Computed values

formula	symmetry	functional	remark	conduction-band effective mass [mₑ]
SnPtS2Se2	C2/m	LDA	doubtful: the gap is so narrow that the bands may be inverted	0.45
SnCuLaS₃	P2₁/m	HSE	doubtful: this method may have relaxed the cell to another structure than the given one	0.83
InLiCs₂I₄	P2/m	r²SCAN+rVV10	-	0.54
ordered Sr₁.₅Ca₀.₅Si₀.₅Ge₀.₅O₄	C2	HISS	-	0.44